ordered In0.375Ga0.5Al0.125Se in P3m1, no. 156 / LDA (remark: doubtful: it includes the strain energy of another functional's geometry) / energy of formation -0.52 eV/atom
ordered Ga0.5Al0.5InO3 in Pm, no. 6 / PBE (remark: doubtful: it includes the strain energy of another functional's geometry) / energy of formation -1.79 eV/atom
ordered K0.5Na0.5I in R-3m, no. 166 / PBEsol / energy of formation -1.53 eV/atom
ordered Cd0.6Hg0.2Mg0.1Zn0.1Se in P1, no. 1 / PBEsol / energy of formation -0.56 eV/atom
Ni3Ga4 in C2/m / PBEsol / energy of formation -0.31 eV/atom
Cs2PtI6 in Fm-3m / SevenNet-0+D3(BJ) (machine-learned potential) / energy of formation -1.15 eV/atom
Pb6C4SnGe in C2 / r2SCAN (remark: doubtful: it includes the strain energy of another functional's geometry) / energy of formation 1.12 eV/atom
Zr2Ti3Nb in P-6m2, no. 187 / PBEsol / energy of formation 0.11 eV/atom
YInO3 in C2/m / SevenNet-0 (machine-learned potential) / energy of formation -2.51 eV/atom
ZnCdIn4Se8 in C2 / PW91 / energy of formation -0.60 eV/atom
LiCo2 in P63/mmc / PBE / energy of formation 0.15 eV/atom
Mg2Sn2As3 in R3m, no. 160 / PBE / energy of formation -0.21 eV/atom
ordered Cd0.6Hg0.4S0.8Se0.2 in R3m, no. 160 / MACE-MPA-0+D3(BJ) (machine-learned potential) / energy of formation -0.47 eV/atom
ordered NaTa0.5Nb0.5O3 in R-3, no. 148 / PBE / energy of formation -2.57 eV/atom
CdZnCl4 in C2/m, sheet, 1 layer / r2SCAN+D3(BJ) (remark: doubtful: it includes the strain energy of another functional's geometry) / energy of formation -1.31 eV/atom
ordered W0.5Mo0.5Te2 in Cm, no. 8 / BLYP (remark: doubtful: it includes the strain energy of another functional's geometry) / energy of formation 0.04 eV/atom
CuPt-ordered In0.5Ga0.5P in R3m, no. 160 / PET-MAD-S 1.6 (machine-learned potential) / energy of formation -0.41 eV/atom
Ge2BiSb3Te8 in Cm, no. 8 / optB88-vdW (remark: doubtful: it includes the strain energy of another functional's geometry) / energy of formation -0.13 eV/atom
TiMoC in P3m1, no. 156 / PBEsol / energy of formation -0.51 eV/atom
monoclinic CoGe / SevenNet-l3i5 (machine-learned potential) / energy of formation -0.25 eV/atom
Pt6CoNiSi8 in Cm, no. 8 / PET-OMat-S (machine-learned potential) / energy of formation -0.63 eV/atom
Sc2AlN3 in P-3m1, no. 164 / PET-OMat-S (machine-learned potential) / energy of formation -1.67 eV/atom
SrZn4Cu in Cmmm, no. 65 / r2SCAN / energy of formation -0.20 eV/atom
W2MoReSeS7, two-dimensional crystal / r2SCAN (remark: doubtful: it includes the strain energy of another functional's geometry) / energy of formation -0.75 eV/atom